formula, space group, functional, result
X2-Sc2SiO5, -, r²SCAN, shear modulus μ 70 GPa; Young modulus 178 GPa
HfTi4N5, No. 139, r²SCAN, bulk elastic modulus 284 GPa
M'-YTaO4(0 1 0) surface, -, r²SCAN, γ_surf 0.81 J/m^2
Bi13As2, P-3m1, r²SCAN+rVV10, calculated density 9.69 g/cm³; E_hull (compound itself excluded from the hull) 79 meV/atom; cohesive energy of the solid 2.55 eV atom⁻¹; density of states at the Fermi level 0.50 per eV per atom
MgZnO2, No. 156, PBEsol, bulk elastic modulus 131 GPa
YAg3Se3, No. 148, r²SCAN+rVV10, net magnetization 0.00 Bohr magnetons per atom
Ho2TcH6, No. 225, r²SCAN, calculated density 8.20 g/cm³; E_hull (compound itself excluded from the hull) 28 meV/atom; density of states at the Fermi level 0.40 per eV per atom
BaSn2F6·H2O, No. 2, r²SCAN+rVV10, bulk elastic modulus 31 GPa